{"compound": "Ti5Si3", "space_group": "P63/mcm, No. 193", "system": "interstitial C (C_i) diffusion", "method": "PBEsol on rescaled r2SCAN geometries", "remark": "not checked against measurements; a lower path may have been missed", "diffusion barrier along [001] without ZPE correction [eV]": 3.60, "activation energy for migration parallel to [001] including r2SCAN zero-point energy [eV]": 3.58}